Within r²SCAN+rVV10, the band of the antisymmetric Si-N stretch of N bonded to two C and Si (mixed with the symmetric N-C stretch of CH3 bonded to N; one mode per cell) at the reacting site after the step O-SiMe3* + SiH(NMe2)3 → O-SiH(NMe2)2* + SiMe3(NMe2) (earlier: SiMe3(NMe2) binds at O-H and loses NMe2 as HNMe2) on α-cristobalite SiO2(101) with 4.9 single silanols per nm² (1.6 nm² cell) (remark: not checked against measurements; the product may have lower forms; less sure, as it couples to atoms that were held) is found to have an integrated IR absorption intensity per cell, polarised along the surface normal of 9.2 km/mol.